DFT results

crystal; symmetry; case; method; remark; result
CuNi2Co; C2/m; -1% biaxial strain in the (001) plane; EAM (force field); -; "elastic strain energy 1.825 meV per atom; average in-plane stress (tensile positive) -2.662 GPa"
α-gallium sesquioxide; -; -0.75% uniaxial strain along [1-100]; GFN1-xTB (tight binding); -; "elastic strain energy 0.244 meV per atom; σ_uniaxial (tensile > 0) -1.046 GPa"
Ta2ZrMgO8; Cm; +2% biaxial strain in the (001) plane; DFT-PBE; -; "elastic strain energy 8.948 meV per atom; average in-plane stress (tensile positive) 5.616 GPa"
Al3GaZn2O8; Cm; -1.5% biaxial strain in the (001) plane; DFT-PBE; -; "elastic strain energy 3.687 meV per atom; average in-plane stress (tensile positive) -3.615 GPa"
defect chalcopyrite zinc indium selenide; -; +2% biaxial strain in the (001) plane, other dimensions held; DFT-PBE; -; "elastic strain energy 4.346 meV per atom; average in-plane stress (tensile positive) 1.171 GPa"
ZnCdAsI; R3m; -2% biaxial strain in the (0001) plane; PET-OMAD-S (machine-learned potential); -; "elastic strain energy 7.935 meV per atom; average in-plane stress (tensile positive) -2.193 GPa"
Ga3InTe4; P3m1; +2% uniaxial strain along [1-100]; PBE+D3(BJ); -; "elastic strain energy 2.100 meV per atom; σ_uniaxial (tensile > 0) 1.126 GPa"
InNaO; P4/mmm; +2% biaxial strain in the (001) plane; PET-OMAD-S (machine-learned potential); -; "elastic strain energy 3.750 meV per atom; average in-plane stress (tensile positive) 1.704 GPa"
SiC7; P-43m; +2% biaxial strain in the (001) plane, other dimensions held; DFT-PBE; -; "elastic strain energy 13.96 meV per atom; average in-plane stress (tensile positive) 15.76 GPa"
Zn2SSe; P3m1; -1% uniaxial strain along [0001]; MACE-MPA-0 (machine-learned potential); -; "elastic strain energy 0.732 meV per atom; σ_uniaxial (tensile > 0) -1.052 GPa"
WMoO6; -; sheet, -0.75% biaxial strain in its plane; PET-MAD-S 1.6 (machine-learned potential); -; "elastic strain energy 1.746 meV per atom; mean normal membrane stress (tension positive) -2.152 N/m"
Mo4S5Se3; P3m1; +2% biaxial strain in the (0001) plane; PBE+D3(BJ); -; "elastic strain energy 11.27 meV per atom; average in-plane stress (tensile positive) 4.809 GPa"
CoFe6; C2/m; +1.6% biaxial strain in the (001) plane, other dimensions held; EAM (force field); -; "elastic strain energy 7.604 meV per atom; average in-plane stress (tensile positive) 6.290 GPa"
GaIn5NAs5; Cm; +0.75% uniaxial strain along [001]; DFT-PBEsol; -; "elastic strain energy 0.230 meV per atom; σ_uniaxial (tensile > 0) 0.428 GPa"
Ga2TeSe; R-3m; +2% biaxial strain in the (11-20) plane; PET-OMat-S (machine-learned potential); -; "elastic strain energy 3.660 meV per atom; average in-plane stress (tensile positive) 1.253 GPa"
NbTi3Si2Ge2; Pmmm; +2.25% uniaxial strain along [010], other dimensions held; DFT-PBEsol; -; "elastic strain energy 3.199 meV per atom; σ_uniaxial (tensile > 0) 3.709 GPa"
Ga6InAs7; R3m; +1.6% biaxial strain in the (11-20) plane; DFT-PBEsol; -; "elastic strain energy 4.903 meV per atom; average in-plane stress (tensile positive) 2.147 GPa"
Mo3P; I-42m; +1.6% uniaxial strain along [100]; MACE-MPA-0 (machine-learned potential); -; "elastic strain energy 1.588 meV per atom; σ_uniaxial (tensile > 0) 2.248 GPa"
CaBe2CS; P3m1; +2.4% biaxial strain in the (0001) plane; DFT-PBE; -; "elastic strain energy 9.549 meV per atom; average in-plane stress (tensile positive) 4.770 GPa"
Al2Ga2Sc3LuO12; R3; +2.4% uniaxial strain along [0001], other dimensions held; DFT-PBEsol; doubtful: it includes the strain energy of another functional's geometry; elastic strain energy 12.57 meV per atom
Zn3MgO4; P-4m2; +3% uniaxial strain along [110]; rigid-ion Morse (force field); -; "elastic strain energy 1.539 meV per atom; σ_uniaxial (tensile > 0) 1.524 GPa"
BaSnHf2O6; Pmm2; -0.8% biaxial strain in the (001) plane; MACE-MPA-0 (machine-learned potential); -; "elastic strain energy 1.617 meV per atom; average in-plane stress (tensile positive) -2.186 GPa"
GeSiO4; P2_1; -1.5% biaxial strain in the (001) plane; DFT-PBE; -; "elastic strain energy 1.597 meV per atom; average in-plane stress (tensile positive) -0.799 GPa"
Ru7Co; Pmmm; +1.6% biaxial strain in the (001) plane; SevenNet-l3i5 (machine-learned potential); -; "elastic strain energy 9.496 meV per atom; average in-plane stress (tensile positive) 6.931 GPa"
Co (cobalt metal); Fm-3m; +1.5% uniaxial strain along [111], other dimensions held; MEAM (force field); -; "elastic strain energy 2.560 meV per atom; σ_uniaxial (tensile > 0) 4.867 GPa"
GaAlIn6S8; Amm2; -1.2% biaxial strain in the (010) plane; DFT-r2SCAN; -; "elastic strain energy 1.490 meV per atom; average in-plane stress (tensile positive) -0.754 GPa"
Al2CdSc4Mg; R-3m; -3% biaxial strain in the (10-10) plane; PET-OMat-S (machine-learned potential); -; "elastic strain energy 17.48 meV per atom; average in-plane stress (tensile positive) -4.534 GPa"
InBiSe3; -; ultrathin sheet, +0.75% biaxial strain in its plane; MACE-MPA-0 (machine-learned potential); -; "elastic strain energy 0.874 meV per atom; mean normal membrane stress (tension positive) 0.640 N/m"
cubic strontium difluoride; -; -2.25% biaxial strain in the (001) plane; DFT-PBEsol; -; "elastic strain energy 7.892 meV per atom; average in-plane stress (tensile positive) -3.238 GPa"
Ga8N5P3; P3m1; +1.5% biaxial strain in the (0001) plane; DFT-PBE; -; "elastic strain energy 4.397 meV per atom; average in-plane stress (tensile positive) 3.147 GPa"
Al5InN6; P3m1; +3.6% shear strain between [1-100] and [11-20]; PET-MAD-S 1.6 (machine-learned potential); -; "elastic strain energy 5.058 meV per atom; shear stress σ_s 4.012 GPa"
FeCrB8; P2/m; +1.2% biaxial strain in the (001) plane; DFT-PBEsol; -; "elastic strain energy 3.650 meV per atom; average in-plane stress (tensile positive) 7.162 GPa"